DFT results

1. O2Si (P3_121), (01-11) surface plane, α-quartz structure, 16.7 Å slab, with a stepped cut in a cell of 7.31 × 9.83 Å at 110°: DFT (r2SCAN) (remark: the slab may have begun to change phase, so it may depend on the thickness; the clean faces are a reconstruction, which may need heat to form; may depend on the slab's thickness; the indices depend on the axes' setting, which may be turned 180° about c from the usual one; may be a surface state) smaller of the 2 distinct ionization energies 8.21 eV, highest of the 2 distinct vacuum-referenced ionization energies 8.45 eV